Calculations on hexagonal La(0001) on rhombohedral Sb₂Te₃(0001) with r2SCAN+rVV10 yield a shortest interatomic distance across the interface of 3.02 Å and an interface dipole (ID) of -1.17 eV. With r2SCAN+rVV10 with HSE06 band edges, we obtain for the orthorhombic Sr₂Sn(100)/tetragonal CuGaSe₂(103) interface an Ev(film) - Ev(substrate) of 0.493 eV and an Ec(film) - Ec(substrate) of -0.343 eV. With r2SCAN+rVV10 with HSE06 band edges, we obtain for L10 MnPt(110) on monoclinic LaNbO₄(010) (remark: this method failed a lab check: a barrier's change between two metals on one substrate) a ΦBn of 0.986 eV and a ΦBp of 4.28 eV. Calculations on AuCu3-type TmIn₃(110) on perovskite YScO₃(001), lattice match 2 with r2SCAN+rVV10 yield a shortest interatomic distance across the interface of 2.09 Å and an interface dipole (ID) of 0.783 eV. With r2SCAN+rVV10, we obtain for cubic CdS(110) on cubic Cs₂TeCl₆(110) an interface separation energy of 0.147 J/m², a shortest interatomic distance across the interface of 2.82 Å and an interface dipole (ID) of 0.611 eV. Calculations on trigonal Ag₂BaS₂(0001) on monoclinic YTaO₄(001), lattice match 2 with r2SCAN+rVV10 yield an interface separation energy of 0.514 J/m², a shortest interatomic distance across the interface of 2.36 Å and an interface dipole (ID) of 0.246 eV. Calculations on CuPd(110) on HfSiO₄(100) with r2SCAN+rVV10 (remark: this method failed a lab check: a work of adhesion's change between two substrates) yield a work of interfacial separation per unit area of 1.00 J/m², a work of adhesion (capped at twice the metal surface energy) of 1.00 J/m² and a contact angle (CA) of 119 deg. With DFT (r2SCAN), we obtain for the LaGe/Ge(100) contact an interface energy per unit area of 0.294 J/m². Calculations on cubic RbH(100) on rock-salt MgO(100), lattice match 2 with r2SCAN+rVV10 yield an interface separation energy of 0.289 J/m², a shortest interatomic distance across the interface of 2.24 Å and an interface dipole (ID) of -1.10 eV. With r2SCAN+rVV10, we obtain for La2SnTe in C2/c a theoretical band gap of 0.00 eV. Calculations on the In₀.₃₁₂₅Al₀.₆₈₇₅As₀.₄₃₇₅Sb₀.₅₆₂₅/AlSb₀.₂₅As₀.₇₅ heterojunction on InP(001) with HSE06+SOC yield an Ev(first layer) - Ev(second layer) of 0.483 eV and a theoretical band gap Eg of the second layer of 1.50 eV. With r2SCAN+rVV10, we obtain for fcc Cu(100) on cubic MgTe₂(100) (remark: this method failed a lab check: work of separation) an interface separation energy of 1.20 J/m².